DFT results

According to PBE+U, Mg₂Cr₃CoO₈ [C2/m, #12] has a net spin moment of 0.21 μB/atom.
At the GFN1-xTB (tight binding) level, ordered W₀.₅Mo₀.₅Se₂ [Pmma, #51] (+1% biaxial strain in the (001) plane) shows a volume of 19.7 Å3/atom.